Computed values

At the PBEsol+D3(BJ) level, Au3PO4 (space group P-43m) shows a density of states within about 0.2 eV of the Fermi energy of 0.286 states/eV per atom.
At the optB88-vdW level, Mo4Ir2PtAg (space group Pmm2) (+2.25% isotropic strain within the (001) plane) shows a density of states within about 0.2 eV of the Fermi energy of 0.619 states/eV per atom.
At the PBEsol level, TaCr2C (space group Cmmm) shows a density of states within about 0.2 eV of the Fermi energy of 0.922 states/eV per atom and a mean Fermi speed of 2.267 10⁵ m/s.
According to LDA, Nb3Ru4In (space group R-3m) (-0.75% isotropic strain within the (0001) plane) has a density of states within about 0.2 eV of the Fermi energy of 1.038 states/eV per atom.
According to PBEsol+SOC, Ag2TlFeS4 (space group I-4) has a density of states within about 0.2 eV of the Fermi energy of 0.424 states/eV per atom, a max. atomic spin moment ms of 3.267 μB and a maximum absolute local orbital moment of 0.052 μB.
According to PBEsol, Li2LaRh (space group Cmcm) has a density of states within about 0.2 eV of the Fermi energy of 0.546 states/eV per atom.
At the PBEsol level, ordered Pb2Se2.5S0.5 (space group C2/m) (same cell size and shape as Sn4Se5S) shows a density of states within about 0.2 eV of the Fermi energy of 0.168 states/eV per atom.
At the r2SCAN+SOC level, InAl3N3Sb (space group Cm) shows a density of states within about 0.2 eV of the Fermi energy of 0.197 states/eV per atom.
At the r2SCAN+SOC level, Sc4AuAg2Al (space group R-3m) (on the lattice of Sc4AuAg2In) shows a density of states within about 0.2 eV of the Fermi energy of 0.713 states/eV per atom.
According to PBEsol, Pt7Ge (space group Fm-3m) (+2% axial strain along [110] at fixed cross-section) has a density of states within about 0.2 eV of the Fermi energy of 1.100 states/eV per atom, a strain energy per atom of 4.845 meV atom⁻¹ and a stress along the uniaxial loading direction (positive for tension) of 6.005 GPa.
According to optB88-vdW, In2AlP2Sb (space group P-3m1) has a density of states within about 0.2 eV of the Fermi energy of 0.393 states/eV per atom.
According to BEEF-vdW, ZrVS3Se (space group Pm) has a density of states within about 0.2 eV of the Fermi energy of 0.518 states/eV per atom, a spin polarization near EF of 89.89 % and a max. atomic spin moment ms of 1.128 μB.